HfO2, tetragonal, S.G. P42/nmc, 6.25% of cation sites occupied by Ti, epitaxially strained to the (111) plane of the polar phase at +1% biaxial strain, in its own lowest-energy orientation, single Hf30Ti2O64 SQS
functional: LDA
remark: not checked against measurements; the tetragonal cell is distorted, and is tetragonal only on average
min(apc, bpc, cpc): 4.982 Å
intermediate pseudocubic lattice parameter: 5.018 Å
longest cell edge in the pseudocubic setting: 5.126 Å